First-principles data

* m-ZrO₂, Si incorporated on the Zr sublattice paired with interstitial F, defect charge -1, C1 point symmetry: PBEsol at r²SCAN's lattice Si-F bond distance at the defect site 1.548 Å
* F/Si(111) (1 ML, one F on each top Si), surface Si atom (bonded to F and 3 Si, and to N of the adsorbate; 1.3 Å below the adsorbate-free surface's top heavy atom) beside intact adsorbed pyridine, at a coverage of 0.87/nm²: r²SCAN+rVV10 (remark: an idealized termination) Si-F bond distance 1.69 Å, lower end of the Si–Si bond-length range 2.37 Å, d_max(Si–Si) 2.51 Å, silicon–nitrogen bond distance to the adsorbate 1.95 Å